{"formula": "dissociation of adsorbed SiH2Cl2 into SiHCl2* and H* on the Co/Si-terminated (100) surface of CoSi at a Cp precoverage of 1.9 nm⁻²", "case": "1.56 nm² cell", "xc": "rev-vdW-DF2", "Si-H distance in the transition state (breaking bond) [Å]": 2.58, "magnitude of the transition state's imaginary frequency (rigid slab) [cm-1]": 458, "net Bader charge on the adsorbate in the transition state [e]": -0.46, "zero-point correction to the forward barrier [eV]": -0.07}
{"formula": "the reaction Si3H8* → SiH3SiH2SiH2* + H* on Si-terminated tetragonal WSi2(112) precovered with 4.0 N(CH3)2 per nm²", "case": "1.24 nm² cell", "xc": "rev-vdW-DF2", "Si-H distance in the transition state (breaking bond) [Å]": 1.65, "magnitude of the transition state's imaginary frequency (rigid slab) [cm-1]": 229, "net Bader charge on the adsorbate in the transition state [e]": -0.25, "zero-point correction to the forward barrier [eV]": -0.07}
{"formula": "surface dissociation step SiHI3* + * → SiI3* + H* on Co/Si-terminated CoSi2(110)", "xc": "rev-vdW-DF2", "remark": "it probably has a faster way to split; the saddle is mainly another motion than the bond's breaking", "Si-H distance in the transition state (breaking bond) [Å]": 1.55, "magnitude of the transition state's imaginary frequency (rigid slab) [cm-1]": 22, "net Bader charge on the adsorbate in the transition state [e]": -0.03, "zero-point correction to the forward barrier [eV]": -0.03}
{"formula": "SiH2Cl2* dissociation to SiHCl2* + H* on the (10-12) face of Si-terminated TaSi2 carrying 7.9 CH3O per nm²", "case": "1.53 nm² cell", "xc": "rev-vdW-DF2", "remark": "the layer has a lower arrangement that the search missed; the surface itself rearranges; counts from the reactant's rearranged layer; the top may be too high, as its layer is in a higher form than the reactant's; the search may have missed a lower arrangement of the layer; may include a further rebuilding of the surface; the barrier may be too low, as DFT didn't follow the whole path", "Si-H distance in the transition state (breaking bond) [Å]": 2.13, "magnitude of the transition state's imaginary frequency (rigid slab) [cm-1]": 342, "net Bader charge on the adsorbate in the transition state [e]": -0.98, "zero-point correction to the forward barrier [eV]": -0.09}
{"formula": "elementary step SiH3N(CH3)2* → SiH2N(CH3)2* + H* on the Si termination of Mo3Si(110) at 17.7 nm⁻² Mo precoverage", "case": "1.35 nm² cell", "xc": "rev-vdW-DF2", "remark": "the saddle is mainly another motion than the bond's breaking", "Si-H distance in the transition state (breaking bond) [Å]": 1.57, "magnitude of the transition state's imaginary frequency (rigid slab) [cm-1]": 504, "net Bader charge on the adsorbate in the transition state [e]": -0.83, "zero-point correction to the forward barrier [eV]": -0.05}
{"formula": "reaction Si2H6* → SiH3SiH2* + H* on Ni-terminated δ-Ni2Si(100) (axes b < a < c) precovered with 5.7 CO per nm²", "case": "1.05 nm² cell", "xc": "rev-vdW-DF2", "Si-H distance in the transition state (breaking bond) [Å]": 2.15, "magnitude of the transition state's imaginary frequency (rigid slab) [cm-1]": 450, "net Bader charge on the adsorbate in the transition state [e]": 0.45, "zero-point correction to the forward barrier [eV]": -0.06}
{"formula": "Si2H6* → SiH3SiH2* + H* on Ni/Si-terminated NiSi(111) with 1.9 EtCp/nm² preadsorbed", "case": "1.54 nm² cell", "xc": "rev-vdW-DF2", "Si-H distance in the transition state (breaking bond) [Å]": 1.91, "magnitude of the transition state's imaginary frequency (rigid slab) [cm-1]": 127, "net Bader charge on the adsorbate in the transition state [e]": -0.43, "zero-point correction to the forward barrier [eV]": -0.08}
{"formula": "SiH3CH3* dissociation to SiH2CH3* + H* on the (111) face of Si-terminated NiSi2 carrying 7.8 CO per nm²", "case": "1.15 nm² cell", "xc": "rev-vdW-DF2", "remark": "the layer has a lower arrangement that the search missed; the surface itself rearranges; the layer is metastable", "Si-H distance in the transition state (breaking bond) [Å]": 1.71, "magnitude of the transition state's imaginary frequency (rigid slab) [cm-1]": 284, "net Bader charge on the adsorbate in the transition state [e]": -0.09, "zero-point correction to the forward barrier [eV]": -0.06}
{"formula": "surface reaction SiH4* ⟶ SiH3* + H* over Si-terminated MnP-type RhSi (011) (b < a < c) bearing 12.6 Si per nm² of precoverage", "case": "1.58 nm² cell", "xc": "rev-vdW-DF2", "remark": "the search may have missed a lower arrangement of the layer", "Si-H distance in the transition state (breaking bond) [Å]": 1.66, "magnitude of the transition state's imaginary frequency (rigid slab) [cm-1]": 267, "net Bader charge on the adsorbate in the transition state [e]": -0.17, "zero-point correction to the forward barrier [eV]": -0.06}